Calculated properties

Compound, Symmetry, Method, Electron-phonon mass enhancement parameter λ
B2 ScPt, Pm-3m, linear response in PBEsol, 0.82